DFT results

PBEsol run on In5P2Sb3 (Imm2), (100) slab, 8.9 Å thick film finished: EA = 3.87 eV
PBEsol run on Na2Zn2CSe (P4mm) finished: electron effective mass = 0.12 m₀
PBEsol run on InGaAlSb3 (Cm), neutral antimony monovacancy (next to 1 Al, 1 Ga and 2 In), calculated in a cell of 36 atoms finished: avg. 1NN radial relaxation around the defect (+ outward, − inward) = -0.327 Å, greatest distance moved by any host atom = 0.693 Å
PBE run on GeSiO4 (P2_1) finished: density = 2.946 g/cm3, average nearest-neighbor distance = 1.673 Å, lattice constant a = 5.080 Å, cell parameter along the b axis = 5.116 Å, c lattice constant = 7.144 Å, lattice parameter β (conventional cell) = 90.28 deg
SevenNet-0 (machine-learned potential) run on Co2CrFe3O8 (R-3m) (remark: not the ground state) finished: bulk modulus B0 = 126 GPa
PBE run on Pt10HgPbSi2 (Pmmm), neutral lead-on-platinum antisite defect (site 3 of 4), calculated in a cell of 28 atoms finished: density of states within about 0.4 eV of the Fermi energy = 0.291 states/eV per atom
rigid-ion Morse (force field) run on MgZnO2 (R3m), (11-20) surface, 8.1 Å film finished: surface energy σ = 1.28 J/m²
LDA run on Al5InGa2Te3Se5 (Pm) finished: direction-averaged hole mass mh (harmonic mean) = 0.320 m₀